crystal; case; theory; remark; mean energy of the minority-spin W d level in the conduction band (above the valence band edge) [eV]; bottom of the minority-spin W d level in the conduction band (above the valence band edge) [eV]; top of the minority-spin W d level in the conduction band (above the valence band edge) [eV]; occupancy of the minority-spin W d resonance in the conduction band [%]; share on W of the minority-spin W d level in the conduction band [%]
heavily tungsten-doped SnO2 (P42/mnm) with 3.12% tin-site substitution (8.6×10²⁰ cm⁻³); periodic array of neutral dopants, at the undoped r2SCAN lattice, no spin-orbit coupling; LAK on r2SCAN geometries; not checked against measurements; 3.96; 3.77; 4.23; 0.0; 63
heavily tungsten-doped SnO2 (P42/mnm) with 2.08% tin-site substitution (5.7×10²⁰ cm⁻³); periodic array of neutral dopants, at the undoped r2SCAN lattice, no spin-orbit coupling; r2SCAN meta-GGA; not checked against measurements; 3.51; 3.21; 3.83; 0.0; 60
R3m-phase InGaZnO4 doped on the Zn site at W/(W + Zn) = 11.1 at.% (1.4×10²¹ W atoms/cm³); crystal with Ga and Zn in separate layers, periodic array of neutral dopants, at the undoped r2SCAN lattice, site symmetry m, no spin-orbit coupling; TASK on r2SCAN geometries; not checked against measurements; 5.62; 5.08; 6.13; 0.0; 59